amorphous Al2O3 with 7.2 OH/nm², reaction C2F3O2* + H* → CF3COOH at a full inhibitor layer of CF3COOH (bound by CF3COOH + OH* → C2O2F3* + H2O; 3.6 per nm²), 1.11 nm² periodic slab model by rev-vdW-DF2//r2SCAN+rVV10 (remark: r2SCAN+rVV10 missed its lab check on layers' densities and losses; one patch of a glass that a learned potential made; the slab has a lower form) -> activation energy barrier 0.82 eV, heat of reaction at the DFT energy level (ΔE), to adsorbed products 0.72 eV, reaction energy with products at infinite separation 1.46 eV, reaction energy for desorption of the gaseous product 0.75 eV
Si(111) capped by a monolayer of F, one on each topmost Si, etch step (*Si)3Si• + CF4(g) → (*Si)3SiF + CF3(g) (the dangling bond taking F from CF4), in-plane supercell area: 1.15 nm2 by RPBE//r2SCAN+rVV10 (remark: r2SCAN+rVV10 missed its lab check on barriers; semilocal DFT tends to lower or remove radicals' barriers) -> reaction barrier with respect to the adsorbed reactant 0.97 eV, energy of the TS referenced to the separated reactants 1.10 eV, reverse barrier from the adsorbed products 1.13 eV, overall barrier height with desorption, max(E_j − E_i) for state j after state i 1.10 eV
amorphous HfO2 with 6.7 OH/nm², reaction [C5H7O2]* + Ru(EtCp)2 → EtCp* + [C5H7O2]Ru(EtCp)* (Ru(EtCp)2 = bis(ethylcyclopentadienyl)ruthenium) at a full inhibitor layer of acetylacetone (enol) (bound by Hacac + OH* → C5H7O2* + H2O; 3.3 per nm²), less one molecule per cell,, 1.19 nm² periodic slab model by HSE06-D3(BJ)//r2SCAN+rVV10 (remark: not checked against measurements; crowded by its periodic images; from a constrained structure, not a true saddle; one patch of a glass that a learned potential made) -> energy barrier with respect to the adsorbed state 5.39 eV
α-cristobalite SiO2(101) with 4.9 single silanols per nm², reaction O-TaCl4* + GeH4 → O-TaHCl3* + GeH3Cl (ligand swap with a co-reactant; following O-H* + TaCl5 → O-TaCl4* + HCl; the grafted Ta is bonded to one O and one OH of the surface), 1.63 nm² cell by HSE06-D3(BJ)//r2SCAN+rVV10 (remark: not checked against measurements) -> activation energy with respect to the adsorbed reactant 1.03 eV, apparent barrier referenced to separated reactants 0.66 eV, reverse barrier from the adsorbed products 0.37 eV, overall kinetic barrier for reaction and desorption (largest cumulative climb between any state and a later one) 1.12 eV
β-Si3N4(0001) with 6.0 NH2 and 6.0 NH per nm², etch step (*N)2SiF2 + Cl2(g) → (*N)SiClF2 + *NCl (Cl2 breaking the Si-N back bond; once the site has reacted with 1 HF; the site also has a dative bond to *NH2), 1.50 nm² cell by HSE06-D3(BJ)//r2SCAN+rVV10 (remark: r2SCAN+rVV10 missed its lab check on barriers; a higher saddle may lie on the way; a lower path may exist) -> reaction barrier with respect to the adsorbed reactant 1.50 eV, energy of the TS referenced to the separated reactants 1.08 eV, E_a,reverse relative to an intermediate 1.18 eV, maximum energy climb along the reaction path, from any state to a later one 1.50 eV
clean Ge(001)-2×1, reaction SiH2Cl2(g) → SiHCl2* + H* (dissociative adsorption) at neighbouring atoms of two dimers in one row (bare Ge and bare Ge), 2.56 nm² cell by r2SCAN+rVV10 (remark: this method missed its lab check on barriers) -> activation energy with respect to the adsorbed reactant 0.52 eV, apparent barrier referenced to separated reactants -0.02 eV, reverse barrier 1.46 eV, overall barrier height, largest energy difference between any state and a later, higher one 0.52 eV
hydroxylated monoclinic-phase ZrO2 (-111), bridging OH site density 4.5 per nm², reaction O-H* + SiMe3(NMe2) → O-SiMe3* + HNMe2 (first ligand exchange), 1.33 nm² simulation cell by ωB97M-V//r2SCAN+rVV10 (remark: r2SCAN+rVV10 missed its lab check on barriers) -> activation energy with respect to the adsorbed reactant 0.53 eV, apparent barrier referenced to separated reactants -0.35 eV, reverse barrier from the adsorbed products 1.19 eV, overall kinetic barrier for reaction and desorption (largest cumulative climb between any state and a later one) 0.53 eV
amorphous TiO2 with 4.1 OH per nm², reaction O-H* + Mo(MeCp)(CO)2(NO) → O-Mo(CO)2(NO)* + MeCpH (Mo(MeCp)(CO)2(NO) = dicarbonyl(methylcyclopentadienyl)(nitrosyl)molybdenum), 1.46 nm² cell by HSE06-D3(BJ)//r2SCAN+rVV10 (remark: r2SCAN+rVV10 missed its lab check on barriers; one patch of a glass that a learned potential made) -> energy barrier with respect to the adsorbed state 1.19 eV, transition-state energy referenced to the reactants at infinite separation -0.01 eV
stepped H-terminated 4H-SiC(000-1) surface with bilayer-high steps, reaction CH3(g) + H* → CH4(g) (abstraction by a radical) at a surface Si atom at a step's edge, 2.62 nm² simulation cell by RPBE//r2SCAN+rVV10 (remark: r2SCAN+rVV10 missed its lab check on barriers) -> activation energy with respect to the adsorbed reactant 0.17 eV, apparent barrier referenced to separated reactants 0.25 eV, reverse barrier from the adsorbed products 1.16 eV, overall kinetic barrier for reaction and desorption (largest cumulative climb between any state and a later one) 0.25 eV
clean (100)-oriented TiN surface, reaction Ru(EtCp)2 → C14H17Ru* + H* (by C-H scission, on the surface's metal atoms; Ru(EtCp)2 = bis(ethylcyclopentadienyl)ruthenium) at a full inhibitor layer of pivalic acid (bound by tBuCOOH → C5H9O2* + ½ H2; 3.9 per nm²), 1.78 nm² periodic slab model by r2SCAN+rVV10 (remark: not checked against measurements; from a constrained structure, not a true saddle; its electronic state is in doubt; the reference layer relaxed to a lower form) -> energy barrier with respect to the adsorbed state 3.10 eV
bare Ru(0001) slab, reaction WCl5 → WCl3* + Cl* + Cl* (in which further bonds part too), 1.01 nm² periodic slab model by RPBE//r2SCAN+rVV10 (remark: r2SCAN+rVV10 missed its lab check on barriers) -> energy barrier with respect to the adsorbed state 0.15 eV, transition-state energy referenced to the reactants at infinite separation -2.31 eV
AlN(10-10) surface passivated with one fluorine atom on every top-layer aluminum and one hydrogen atom on every top-layer nitrogen, etch step *AlF + *NH + HCl(g) → *AlF-Cl + *NH-H (HCl splitting its H-Cl bond over AlF and NH), lateral cell size: 0.93 nm² by rev-vdW-DF2//r2SCAN+rVV10 (remark: not checked against measurements) -> reaction barrier measured from the adsorbed initial state 2.17 eV, ΔE‡ measured from the separated reactants 1.80 eV, reverse barrier 0.16 eV
Si(001) surface with a 2×1 surface unit cell and Cl termination, reaction SiH4(g) + Cl* → SiH3* + HCl(g) (exchange with a surface group; the two bonds swap partners) at a surface Ge atom next to Ge, 2.36 nm² simulation cell by RPBE//r2SCAN+rVV10 (remark: not checked against measurements; other bonds change too) -> activation energy with respect to the adsorbed reactant 2.24 eV, apparent barrier referenced to separated reactants 2.33 eV, reverse barrier from the adsorbed products 1.11 eV
bare Rh(111), reaction BuSH → SBu* + H* (by S-H scission; BuSH = butanethiol), 0.99 nm² cell by optB88-vdW//r2SCAN+rVV10 (remark: r2SCAN+rVV10 missed its lab check on barriers; its electronic state is in doubt; r2SCAN+rVV10's magnetism here may be an artefact) -> energy barrier with respect to the adsorbed state 0.16 eV, transition-state energy referenced to the reactants at infinite separation -1.46 eV
bare W(110), reaction N2H4 → NHNH2* + H* (dissociative adsorption), 1.13 nm² cell by r2SCAN+rVV10 (remark: this method missed its lab check on barriers) -> activation energy with respect to the adsorbed reactant 0.60 eV, apparent barrier referenced to separated reactants -1.44 eV, reverse barrier 2.04 eV
a-SiBCN containing 8 at.% H (Si28B24N54C8H10 cell), reaction B-C + NH3 → B-NH2 + H-C of one molecule with one B-C bond, mean value for 3 representative bonds by PBE0-D3(BJ) on r2SCAN+rVV10 geometries (remark: barely checked against measurements; the glass is a bond-switching model; this glass's gap and easiest reactions may be those of defects; probably about 0.2 eV too low, to judge by coupled cluster on molecules; at some sites it includes the molecule's move from another atom, where it may react more easily) -> E_act with respect to the molecule's most favorable state next to the bond 2.72 eV